DFT results

We ran r2SCAN on Fe5Al4Si(101) (No. 123) (film thickness 8.3 Å) (remark: doubtful: the run may have ended in a false, metastable or unconverged electronic or spin state) and found that its magnetic moment is 0.58 μ_B/atom.
When the (100) surface of PdNiP (P4/nmm) (7.1 Å film) is calculated with HSE06, the N(E) within ~0.2 eV of EF is 0.321 states/eV per atom.